{"formula": "S-for-anion substituted P42/nmc HfO2, 1.56% of the anion sites", "case": "unstrained Hf32O63S supercell", "xc": "HSE06 on r2SCAN+rVV10 geometries", "remark": "the same calculation in r2SCAN+rVV10 missed its lab check; the tetragonal cell is distorted, and is tetragonal only on average", "E − E_Pca2_1 [meV per formula unit]": 66.1}